{"compound": "single Zn_Si defect 0.6 Å beneath the Si-terminated (111) surface of C54-TiSi2", "system": "indexed with a < b < c", "method": "rev-vdW-DF2", "remark": "this method missed its lab check on pure metals; the clean surface is partly reconstructed", "substitution energy of Zn for Si relative to bulk Zn and bulk Si [eV]": 0.58, "E_seg (vs. equivalent site 4.4 Å deep, negative when this site is preferred) [eV]": -0.31}
{"compound": "substitutional W impurity at a lattice site 2.3 Å beneath the (111) surface of Pd", "method": "BEEF-vdW on rescaled rev-vdW-DF2 geometries", "remark": "the same calculation in rev-vdW-DF2 missed its lab check on pure metals", "substitution energy of W for Pd relative to bulk W and bulk Pd [eV]": -1.33, "E_seg (vs. equivalent site 4.5 Å deep, negative when this site is preferred) [eV]": -0.18}
{"compound": "Mo substituting for one Si atom at a depth of 1.5 Å in Si-terminated CoSi2(111)", "method": "BEEF-vdW on rescaled rev-vdW-DF2 geometries", "remark": "the same calculation in rev-vdW-DF2 missed its lab check on pure metals; the thin clean slab is slightly more stable with its upper planes slid", "substitution energy of Mo for Si relative to bulk Mo and bulk Si [eV]": 0.82, "E_seg (vs. equivalent site 6.1 Å deep, negative when this site is preferred) [eV]": 0.26}
{"compound": "Ag substituting for one Mo atom 2.3 Å beneath the stepped Mo(321) surface", "method": "r2SCAN+rVV10 on rescaled rev-vdW-DF2 geometries", "remark": "the same calculation in rev-vdW-DF2 missed its lab check on pure metals", "substitution energy of Ag for Mo relative to bulk Ag and bulk Mo [eV]": 2.31, "E_seg (vs. equivalent site 4.0 Å deep, negative when this site is preferred) [eV]": 0.32}
{"compound": "substitutional N at the Si site 5.4 Å below the Sc-terminated ScSi(010) surface", "system": "axes c < a < b, N relaxes off the site", "method": "r2SCAN+rVV10 on rescaled rev-vdW-DF2 geometries", "remark": "the same calculation in rev-vdW-DF2 missed its lab check on pure metals", "energy change on replacing one silicon atom with nitrogen drawn from gaseous NH3 less 3/2 H2, the removed atom going to solid silicon [eV]": 1.77}
{"compound": "substitutional Ge at the Ir site 4.4 Å below the Al/Ir-terminated IrAl(110) surface", "method": "RPBE on rescaled rev-vdW-DF2 geometries", "remark": "the same calculation in rev-vdW-DF2 missed its lab check on pure metals", "substitution energy of Ge for Ir relative to bulk Ge and bulk Ir [eV]": 3.23}
{"compound": "one bromine atom incorporated on the aluminum sublattice of NiAl at 2.1 Å below the Al/Ni-terminated (110) face", "method": "BEEF-vdW on rescaled rev-vdW-DF2 geometries", "remark": "the same calculation in rev-vdW-DF2 missed its lab check on pure metals", "formation energy of substitutional Br on the Al site relative to HBr(g) − 1/2 H2(g) and Al(s) [eV]": 4.43, "E_seg (vs. equivalent site 4.2 Å deep, negative when this site is preferred) [eV]": -0.09}
{"compound": "substitutional Mo at the Si site 4.2 Å below the Ru/Si-terminated CsCl-type RuSi(110) surface", "method": "BEEF-vdW on rescaled rev-vdW-DF2 geometries", "remark": "the same calculation in rev-vdW-DF2 missed its lab check on pure metals", "substitution energy of Mo for Si relative to bulk Mo and bulk Si [eV]": 2.19}
{"compound": "single Ni-for-Rh substitution in the uppermost atomic plane of Rh(110)", "method": "RPBE on rescaled rev-vdW-DF2 geometries", "remark": "the same calculation in rev-vdW-DF2 missed its lab check on pure metals", "substitutional formation energy referenced to ferromagnetic solid Ni and to solid Rh [eV]": -0.07, "E_seg (vs. equivalent site 5.2 Å deep, negative when this site is preferred) [eV]": -0.19}
{"compound": "substitutional Ir on the Ta site in amorphous Ta2N", "system": "mean value over the sites sampled", "method": "RPBE on r2SCAN geometries", "remark": "not checked against measurements; a learned potential made the glass", "formation energy of the substitutional atom, bulk Ir and Ta references [eV]": 1.27}
{"compound": "substitutional Mo impurity at a lattice site 4.4 Å beneath the (111) surface of Ir", "method": "r2SCAN+rVV10 on rescaled rev-vdW-DF2 geometries", "remark": "the same calculation in rev-vdW-DF2 missed its lab check on pure metals", "substitution energy of Mo for Ir relative to bulk Mo and bulk Ir [eV]": -1.32}
{"compound": "substitutional Cu impurity at a lattice site 4.6 Å beneath the (100) surface of W", "method": "BEEF-vdW on rescaled rev-vdW-DF2 geometries", "remark": "the same calculation in rev-vdW-DF2 missed its lab check on pure metals", "substitution energy of Cu for W relative to bulk Cu and bulk W [eV]": 1.69}
{"compound": "one gallium atom incorporated on the aluminum sublattice of RuAl at 2.1 Å below the Al/Ru-terminated (110) face", "method": "RPBE on rescaled rev-vdW-DF2 geometries", "remark": "the same calculation in rev-vdW-DF2 missed its lab check on pure metals", "energy change on replacing one aluminum atom with gallium drawn from gaseous GaH3 less 3/2 H2, the removed atom going to solid aluminum [eV]": -0.40, "E_seg (vs. equivalent site 4.2 Å deep, negative when this site is preferred) [eV]": 0.02}
{"compound": "W on Mo's site in amorphous MoN", "system": "mean over sites", "method": "r2SCAN", "remark": "not checked against measurements; a learned potential made the glass", "formation energy of the substitutional atom, bulk W and Mo references [eV]": 0.28}
{"compound": "F in place of one Ru atom in the top plane of the stepped Ru(10-15) surface", "system": "F relaxes off the site", "method": "BEEF-vdW on rescaled rev-vdW-DF2 geometries", "remark": "the same calculation in rev-vdW-DF2 missed its lab check on pure metals", "formation energy of substitutional F on the Ru site relative to HF(g) − 1/2 H2(g) and Ru(s) [eV]": -0.33, "E_seg (vs. equivalent site 3.9 Å deep, negative when this site is preferred) [eV]": -4.67}
{"compound": "Pt substituting for one Al atom at a depth of 5.3 Å in Al-terminated Al3Ta(110)", "method": "BEEF-vdW on rescaled rev-vdW-DF2 geometries", "remark": "the same calculation in rev-vdW-DF2 missed its lab check on pure metals", "substitution energy of Pt for Al relative to bulk Pt and bulk Al [eV]": -0.66}